Computed values

Within ωB97M-V/SMD//B3LYP-D4, HF-mediated Al–O bond scission in the Al2O3 model cluster AlCl2(H2O)-OAl(OH)2(H2O) in water (3 further explicit waters, etchant at 1 mol/L, a path on which the metal first binds the new group) (remark: this method missed its lab check; the metal has fewer neighbors than in many solids, so may react far more easily than its film; the metal may hold too few waters; ωB97M-V's barriers on metals are below measured ones; forms with a further bridge, which can be much lower, were left out) is found to have a gas-phase electronic part of the Gibbs energy barrier at 25 °C of 76.7 kJ/mol, a continuum solvation part of the Gibbs energy barrier at 25 °C of -55.6 kJ/mol, a zero-point part of the Gibbs energy barrier at 25 °C of 10.6 kJ/mol, a thermal enthalpy part of the Gibbs energy barrier at 25 °C of -3.2 kJ/mol and an entropic (-TΔS) part of the Gibbs energy barrier at 25 °C of 9.5 kJ/mol. Within ωB97M-V/SMD//B3LYP-D4, Si–N bond cleavage by aqueous OH⁻ in the silicon nitride cluster model SiF3-N(SiH3)2 (4 further explicit waters, etchant at 1 mol/L, associative path) (remark: this method missed its lab check; ωB97M-V's Si-N barriers are far below those from measured etch rates) is found to have a gas-phase electronic part of the Gibbs energy barrier at 25 °C of 106.4 kJ/mol, a continuum solvation part of the Gibbs energy barrier at 25 °C of -11.1 kJ/mol, a zero-point part of the Gibbs energy barrier at 25 °C of -13.0 kJ/mol, a thermal enthalpy part of the Gibbs energy barrier at 25 °C of -0.9 kJ/mol and an entropic (-TΔS) part of the Gibbs energy barrier at 25 °C of 0.6 kJ/mol. Within ωB97M-V/SMD//B3LYP-D4, hydrolysis of the Ge–O bond of Ge(OH)3-OSiH3 (a cluster model of SiGe oxide) in aqueous solution (2 further explicit waters, in pure water, associative path) (remark: this method missed its lab check) is found to have a gas-phase electronic part of the Gibbs energy barrier at 25 °C of 3.9 kJ/mol, a continuum solvation part of the Gibbs energy barrier at 25 °C of -5.0 kJ/mol, a zero-point part of the Gibbs energy barrier at 25 °C of 7.4 kJ/mol, a thermal enthalpy part of the Gibbs energy barrier at 25 °C of -9.4 kJ/mol and an entropic (-TΔS) part of the Gibbs energy barrier at 25 °C of 65.6 kJ/mol. Within ωB97M-V/SMD//B3LYP-D4, Si–N bond cleavage by aqueous H2PO4⁻ in the silicon nitride cluster model Si(NH2)2F-N(SiH3)2 (3 further explicit waters, etchant at 1 mol/L, associative path) (remark: this method missed its lab check; probably overstates the barrier, as another protonated group would leave first; ωB97M-V's Si-N barriers are far below those from measured etch rates) is found to have a gas-phase electronic part of the Gibbs energy barrier at 25 °C of 200.0 kJ/mol, a continuum solvation part of the Gibbs energy barrier at 25 °C of -149.0 kJ/mol, a zero-point part of the Gibbs energy barrier at 25 °C of 0.4 kJ/mol, a thermal enthalpy part of the Gibbs energy barrier at 25 °C of -1.6 kJ/mol and an entropic (-TΔS) part of the Gibbs energy barrier at 25 °C of 0.8 kJ/mol.